Computed values

As dangling bond (backed by one As, one Ga and one In) with added Br near the interface of Al2O3 on As-terminated In0.5Ga0.5As(001), d = 0.9 Å into In0.5Ga0.5As, interface 1: upper As-term. In0.5Ga0.5As(001)/Al2O3 by HISS (remark: one site in one model; shallow levels aren't counted; a lower structure may be missing; the passivant also bonds to other atoms) => stable charge state q for E_F anywhere in the In0.5Ga0.5As band gap 0.00 e